{"formula": "Ti9O17", "sg": "Cmcm", "xc": "r2SCAN", "remark": "the magnetic order is undecided", "maximum on-site magnetic moment [Bohr magnetons]": 0.47, "volume magnetization μ0M [T]": 0.00, "absolute value of the spin polarization at EF [%]": 0.00, "min(E_non-FM) − EFM [meV per magnetic atom]": -1}
{"formula": "Ni2PtGa3(001) slab", "sg": "No. 19", "case": "spin polarisation off", "xc": "r2SCAN", "surface energy γ [J m-2]": 1.4}
{"formula": "Mg24HgZn7O32", "sg": "No. 111", "xc": "DD-r2SCANH with spin-orbit coupling", "theoretical band-gap energy [eV]": 4.1}
{"formula": "NaNbSeS", "sg": "No. 187", "xc": "HSE06", "formation energy [eV/atom]": -1.3}
{"formula": "CsInB2N2", "sg": "No. 5", "xc": "r2SCAN+rVV10", "elongation of the equilibrium morphology": 1.02, "flatness of the equilibrium crystal habit": 10.29, "dominant facet family's share of the equilibrium crystal shape (ECS) area [%]": 83, "surface energy weighted by Wulff facet area fractions [J m-2]": 0.24, "sphericity of the equilibrium crystal shape": 0.43}
{"formula": "NaCaLa4Pt6As6", "sg": "No. 164", "case": "neutral La vacancy, La-rich growth conditions", "xc": "r2SCAN", "E_form [eV]": 5.5}
{"formula": "TlSr2NbO6", "sg": "No. 14", "xc": "r2SCAN", "formation energy [eV/atom]": -2.6}
{"formula": "Ba3Hf2O6(O2)", "sg": "No. 12", "xc": "r2SCAN", "EST(h⁺) [eV]": 1.09, "ε_STH − ε_VBM [eV]": 2.55}
{"formula": "MgZn2F6", "sg": "P42/mnm", "xc": "r2SCAN", "total magnetic moment per atom [μB/atom]": 0.0}
{"formula": "Ca5Pt3(10-11) slab", "sg": "No. 193", "xc": "r2SCAN", "E_vac − EF [eV]": 2.7}
{"formula": "PtZn3(102) slab", "sg": "No. 59", "xc": "r2SCAN", "surface energy γ [J m-2]": 1.1}
{"formula": "Co23OsPt8", "sg": "Amm2", "case": "(001) surface", "xc": "r2SCAN", "surface energy γ [J m-2]": 2.1}
{"formula": "Cd2ZrSiN4", "sg": "Pc", "case": "C on N's site", "xc": "the study of a defect (r2SCAN, along one configuration coordinate)", "width of the acceptor-related luminescence band at room temperature [eV]": 0.43, "Huang-Rhys factor of the defect": 7.3}
{"formula": "CaGeSCl", "sg": "No. 164", "xc": "r2SCAN", "formation energy [eV/atom]": -1.7}
{"formula": "BiI3", "sg": "Cmcm", "experiment": "BiI3 (R-3): cohesive energy = 1.62 eV per atom (heats of formation); BiI3 (trigonal, D0_5 type, R-3): density = 5.778 g/cm³", "xc": "r2SCAN+rVV10", "ρ [g cm⁻³]": 6.13, "decomposition energy ΔEd (compound minus competing phases) [meV atom⁻¹]": 72, "cohesive energy [eV/atom]": 2.17}
{"formula": "Lu4Si9O3N14", "sg": "No. 8", "xc": "r2SCAN", "ρ [g cm⁻³]": 5.37, "decomposition energy ΔEd (compound minus competing phases) [meV atom⁻¹]": 102, "cohesive energy [eV/atom]": 6.21}
{"formula": "TaPt3", "sg": "No. 221", "xc": "r2SCAN", "compression modulus [GPa]": 283}
{"formula": "Fe6GeB2", "sg": "Immm", "xc": "r2SCAN", "ρ [g cm⁻³]": 7.63, "decomposition energy ΔEd (compound minus competing phases) [meV atom⁻¹]": 90, "cohesive energy [eV/atom]": 5.01, "density of states at the Fermi level [per eV per atom]": 0.56}
{"formula": "Lu2AgGa", "sg": "No. 225", "xc": "r2SCAN", "compression modulus [GPa]": 82}
{"formula": "NbSe", "sg": "No. 215", "xc": "r2SCAN", "ρ [g cm⁻³]": 7.45, "decomposition energy ΔEd (compound minus competing phases) [meV atom⁻¹]": 261, "cohesive energy [eV/atom]": 5.12}
{"formula": "Ba3Sr2BiCuTi5O18", "sg": "P3m1", "xc": "r2SCAN", "average volume per atom [Å^3/atom]": 13}
{"formula": "PdAuBe2", "sg": "Fm-3m", "case": "(110) surface, sites: 2", "xc": "RPA, on RPBE's structures", "E_ads(H) from the RPA [eV]": -0.16, "RPA adsorption energy of CO [eV]": -0.61, "RPA adsorption energy of H relative to that of CO [eV]": 0.44}
{"formula": "ZnBe3Se4", "sg": "No. 156", "xc": "HSE06", "total magnetic moment per atom [μB/atom]": 0.0}
{"formula": "La2Ir", "sg": "R-3m", "xc": "r2SCAN", "average volume per atom [Å^3/atom]": 33}
{"formula": "CoCuBeSi", "sg": "No. 216", "xc": "r2SCAN", "shear modulus G [GPa]": 76, "elastic modulus [GPa]": 201}
{"formula": "Ti3B4Bi2", "sg": "No. 71", "xc": "r2SCAN+rVV10", "ρ [g cm⁻³]": 7.79, "decomposition energy ΔEd (compound minus competing phases) [meV atom⁻¹]": 148, "cohesive energy [eV/atom]": 5.68, "density of states at the Fermi level [per eV per atom]": 0.37}
{"formula": "Cu3O(001) slab", "sg": "No. 119", "case": "slab: large", "xc": "r2SCAN", "hydrogen adsorption energy calculated with the r²SCAN functional [eV]": 0.05, "oxygen adsorption energy calculated with the r²SCAN functional [eV]": 2.12, "r2SCAN adsorption energy of H relative to that of O [eV]": -2.07}
{"formula": "Tl2(CN2)3(11-20) slab", "sg": "No. 167", "xc": "r2SCAN", "surface energy γ [J m-2]": 0.4}
{"formula": "Bi2CdO4", "sg": "P42/mbc", "xc": "r2SCAN+rVV10", "formation energy [eV/atom]": -1.3}
{"formula": "Ru2Si", "sg": "Pnma", "xc": "r2SCAN", "total magnetic moment per atom [μB/atom]": 0.0}
{"formula": "Cu2CdSiS4", "sg": "C2/m", "experiment": "Cu2CdSiS4 (wurtz-stannite, Pmn21): band gap = 2.45 eV (300 K, indirect)", "xc": "HSE06", "theoretical band-gap energy [eV]": 2.2}
{"formula": "Mg4Au5Hg2(001) slab", "sg": "No. 139", "xc": "RPBE", "remark": "relaxed again to a volume 8% larger than its try's", "E_ads(Cl) from RPBE [eV]": 0.20}